When tetragonal yttrium dicarbide in I4/mmm (+2% uniaxial deformation along [110], cell otherwise fixed) is calculated with HISS, the lowest ω_opt(Γ) (< 0 if imaginary) is 301.9 1/cm.
We ran vdW-DF on Pd3Hg in I4/mmm and found that its lowest ω_opt(Γ) (< 0 if imaginary) is 99.43 1/cm.
We ran DFT (PBEsol) on Hg4SnGe3S4 in P3m1 and found that its lowest ω_opt(Γ) (< 0 if imaginary) is 35.13 1/cm.
We ran DFT (r2SCAN) on Al2Ga2SbAs3 in Pmm2 ((001) in-plane biaxial strain of -0.75%) and found that its lowest ω_opt(Γ) (< 0 if imaginary) is 59.52 1/cm.
We ran DFT (r2SCAN) on rhombohedral BFO ((0001) in-plane biaxial strain of -2%) and found that its lowest ω_opt(Γ) (< 0 if imaginary) is 88.95 1/cm.
When AgFeS2 in I-4 is calculated with MACE-MPA-0 (machine-learned potential), the lowest ω_opt(Γ) (< 0 if imaginary) is 40.86 1/cm.
When Mg3BN3 (magnesium boron nitride) in P4/mmm (under uniaxial strain of +2.4% in the [001] direction) is calculated with DFT (r2SCAN), the lowest ω_opt(Γ) (< 0 if imaginary) is 154.7 1/cm, the Tr(κL)/3 at room temperature is 15.82 W/(m·K), the basal-plane (⊥ c) lattice thermal conductivity at room temperature is 17.75 W/(m·K) and the mean κ_lat of the monoisotopic crystal at room temperature is 16.27 W/(m·K).
When Fe3In in Pm-3m is calculated with optB86b-vdW, the lowest ω_opt(Γ) (< 0 if imaginary) is 131.8 1/cm.
We ran hybrid DFT (HSE06) on Cs2PbMnBr6 in P-3m1 and found that its lowest ω_opt(Γ) (< 0 if imaginary) is 12.49 1/cm.
When LuOI (lutetium oxyiodide) in P4/nmm is calculated with r²SCAN+D3(BJ), the lowest ω_opt(Γ) (< 0 if imaginary) is 51.97 1/cm, the Tr(κL)/3 at room temperature is 5.053 W/(m·K), the basal-plane (⊥ c) lattice thermal conductivity at room temperature is 7.294 W/(m·K), the c-axis phonon thermal conductivity κph at room temperature is 0.570 W/(m·K) and the mean κ_lat of the monoisotopic crystal at room temperature is 5.061 W/(m·K).
We ran PET-OMat-S (machine-learned potential) on ordered Ba0.8Ca0.2Te in I4/mmm and found that its lowest ω_opt(Γ) (< 0 if imaginary) is 25.56 1/cm.
We ran HSE06+D3(BJ) on PdSnSe4 in C2/m and found that its lowest ω_opt(Γ) (< 0 if imaginary) is 80.69 1/cm.